Simulation summary

r²SCAN+rVV10 predicts that Sr2BiF in Cmce has a m_e* of 0.17 m_e.